- CdPbAsP [Cc]: PET-OMat-S (machine-learned potential) bulk modulus 45 GPa
- GaAl2As3 [Pm]: PET-MAD-S 1.6 (machine-learned potential) bulk modulus 67 GPa
- Ba2Cu3NiP8 [P-4m2]: PET-OMat-S (machine-learned potential) bulk modulus 85 GPa
- Au6Zn8Ga [R-3]: PET-OMAD-S (machine-learned potential) bulk modulus 109 GPa
- ordered AlP0.4As0.2Sb0.4 [R3m]: DFT (PBEsol) bulk modulus 67 GPa
- CaTi2In4 [I4/mmm]: r2SCAN meta-GGA bulk modulus 75 GPa
- CoPtCu [P4mm]: DFT (PBEsol) bulk modulus 225 GPa
- TeAsI [P21/m]: MACE-MPA-0+D3(BJ) (machine-learned potential) bulk modulus 27 GPa
- HfRhSi [Pnma]: r2SCAN meta-GGA bulk modulus 203 GPa
- ordered Hf0.75Ti0.25Te2 [R-3m]: rVV10 bulk modulus 28 GPa
- IrCo2Pt [R-3m]: DFT (PBEsol) bulk modulus 254 GPa
- BaIn2Ir4Sn4 [I-42m]: MACE-MPA-0 (machine-learned potential) bulk modulus 110 GPa
- Mg3Ag4Al [I4/mmm]: DFT (PBEsol) bulk modulus 82 GPa
- W4IrRh3Ni16 [P-43m]: MACE-MPA-0 (machine-learned potential) bulk modulus 300 GPa
- Y3Ag2Si4 [C2/m]: PET-OMat-S (machine-learned potential) bulk modulus 85 GPa
- W2Al5 [P4/mbm]: DFT (PBEsol) bulk modulus 151 GPa
- Rh2Ag3AuZn6 [I4mm]: PET-OMAD-S (machine-learned potential) bulk modulus 127 GPa
- ordered Zn0.5Cd0.25Hg0.25Te0.5Se0.5 [C2]: Stillinger-Weber (force field) bulk modulus 59 GPa
- Ta2ReMn [Pmma]: r2SCAN meta-GGA bulk modulus 273 GPa
- Sn2ZnO3 [Pmmn]: rVV10 bulk modulus 29 GPa
- GeSnSiC3 [P1]: PET-OMat-S (machine-learned potential) bulk modulus 146 GPa
- ScAuAg [I4mm]: DFT (PBEsol) bulk modulus 121 GPa
- Cd4HgS2Se3 [R3m]: PET-MAD-S 1.6+D3(BJ) (machine-learned potential) bulk modulus 54 GPa
- Mg4PdZn2 [R-3m]: PET-OMat-S (machine-learned potential) bulk modulus 51 GPa